[r2SCAN+rVV10 shifted to the HSE06 gap] Ag3SbBr2Cl6 [C2/m, No. 12]: long-wavelength limit of the optical refractive index n∞ = 2.59, electronic part of the relative permittivity (εel) = 6.71, 589 nm refractive index = 1.39, Δn(λ → ∞) = 0.668, birefringence at a wavelength of 589 nm = 1.162, photon energy hν at the 1 per micron onset of direct absorption = 1.20 eV
[r²SCAN] Na2Nb4O11 [R-3c, No. 167]: hull distance = 8 meV atom⁻¹, E_coh per atom = 6.29 eV/atom, crystal density = 4.81 g/cm^3 [lab value: Na2Nb4O11 (C2/c): density = 4.75 g/cm³ (directly measured density)]
[r2SCAN+rVV10] Ba3SrTe4 [Cmmm]: hull distance = 9 meV atom⁻¹, E_coh per atom = 4.42 eV/atom, crystal density = 5.03 g/cm^3, E_form (SOC) = -2.079 eV/atom
[r2SCAN+rVV10] Rb3Ce3ThSe8 [R-3m]: DOS effective mass md* of the conduction band = 12 m_0, conduction-band effective DOS at 300 K = 1.1e+21 cm^-3, gap to the next-higher conduction band in the same spin channel = 0.00 eV, exchange splitting between the conduction band minima of the two spin channels = 0.04 eV, mdh* = 20 m_0, Nv at 300 K = 2.3e+21 cm^-3
[r2SCAN+rVV10] Ni5SiSe2 [I4/mmm, No. 139] (remark: metallic, and in good metals electrons carry most of the heat): Pugh's ratio B/G = 1.34, longitudinal wave velocity = 4.22 km s⁻¹, transverse wave speed cT = 2.58 km s⁻¹, average sound velocity = 2.85 km s⁻¹, Debye temperature θD = 353 K, minimum lattice thermal conductivity = 0.90 W m-1 K-1
[HSE] Cs2KMn2Cl7 [I4/mmm, No. 139]: theoretical bandgap = 5.46 eV
[r2SCAN+U shifted to the HSE06 gap] Li4CrPaO6 [C2, No. 5]: index of refraction at 589 nm almost perpendicular to the ab-plane = 1.88, n(589 nm) at 7° from the b axis = 1.99, n(589 nm) at 8° from the a axis = 2.00
[r²SCAN] Ni5Ir3 [Cmmm, No. 65]: DOS at the Fermi level (SOC included) = 1.24 per eV per atom, E_coh (SOC) = 5.21 eV/atom